Task: estimate the ωB97M-V//ωB97X-D3(BJ) result for gaseous Ni(allyl)(hfac)⁻ (doublet, anion of: (allyl)(hexafluoroacetylacetonato)nickel).
Answer: electronic energy of the quartet relative to the doublet 0.45 eV

Task: estimate the ωB97M-V//ωB97X-D3(BJ) result for gaseous CoCp(C4H6)⁻ (doublet, rearranged, anion of: (butadiene)(cyclopentadienyl)cobalt) (remark: a ground state's spin is unsure).
Answer: electronic energy of the quartet relative to the doublet 0.14 eV

Task: estimate the B2GP-PLYP-D3(BJ)//ωB97X-D3(BJ) result for gaseous Co(MeCp)(chd)⁻ (doublet, anion of: (1,3-cyclohexadiene)(methylcyclopentadienyl)cobalt) (remark: spin-contaminated).
Answer: electronic energy of the quartet relative to the doublet 0.73 eV